Ga$_{2}$InN$_{6}$Sc$_{3}$ (P3m1, #156), ε$_{biax}$ = -2.4% in the (0001) plane; r²SCAN+rVV10+SOC; E(ε) − E(0) 21.09 meV/atom; average in-plane stress (σ$_{xx}$ + σ$_{yy}$)/2 (tensile > 0) -13.51 GPa
Cl$_{6}$Cs$_{4}$Zn (Im$\bar{3}$m, #229), [001] axis strained uniaxially by -1.5%; DFT (PBEsol); E(ε) − E(0) 0.623 meV/atom; axial stress under uniaxial loading (tensile positive) -0.233 GPa
CsCl-type IRb (Pm$\bar{3}$m, #221), ε$_{biax}$ = +2% in the (001) plane; RPBE; E(ε) − E(0) 2.702 meV/atom; average in-plane stress (σ$_{xx}$ + σ$_{yy}$)/2 (tensile > 0) 0.415 GPa
α-N$_{4}$Si$_{3}$, ε$_{biax}$ = +0.8% in the (11$\bar{2}$0) plane; PET-MAD-S 1.6+D3(BJ) (machine-learned potential); E(ε) − E(0) 1.924 meV/atom; average in-plane stress (σ$_{xx}$ + σ$_{yy}$)/2 (tensile > 0) 3.692 GPa
AlAsGaSb (P3m1, #156), ε$_{biax}$ = +1% in the (0001) plane; PBE+D3(BJ); E(ε) − E(0) 2.118 meV/atom; average in-plane stress (σ$_{xx}$ + σ$_{yy}$)/2 (tensile > 0) 1.353 GPa
Si2N2O (Cmc21), -2% biaxial strain in the (010) plane; DFT (PBEsol); E(ε) − E(0) 9.458 meV/atom; average in-plane stress (σ$_{xx}$ + σ$_{yy}$)/2 (tensile > 0) -6.315 GPa
MgO$_{2}$Zn (Cm, #8), ε$_{biax}$ = +0.5% in the (010) plane; SevenNet-0 (machine-learned potential); E(ε) − E(0) 0.335 meV/atom; average in-plane stress (σ$_{xx}$ + σ$_{yy}$)/2 (tensile > 0) 0.873 GPa
AlGa$_{2}$InO$_{6}$ (R3, #146), [1$\bar{1}$00] axis strained uniaxially by -1.5%; DFT (PBE); E(ε) − E(0) 1.928 meV/atom; axial stress under uniaxial loading (tensile positive) -3.770 GPa